Simulation summary

compound  symmetry  method  result
La2Y3Ir2  No. 12  r²SCAN  magnetic moment 0.05 μB per atom
Cs2KCuF6  No. 225  r²SCAN  average Bader volume of Cs 33.0 Å3; average Bader volume of K 17.8 Å3; average Bader volume of Cu 7.0 Å3; average Bader volume of F 14.7 Å3
Ba2Pt3CuGe4  No. 115  r²SCAN  calculated E_gap 0.00 eV
RbCuMnTe2  No. 119  r2SCAN+rVV10 shifted to the HSE06 gap  calculated absorption threshold measured from the band-gap energy 0.17 eV; threshold energy for direct absorption of 10 per micrometer 3.00 eV; direct optical absorption coefficient α at λ = 589 nm 0.00 per μm; photovoltaic efficiency limit of a 0.5 μm film from direct optical transitions 9.3 %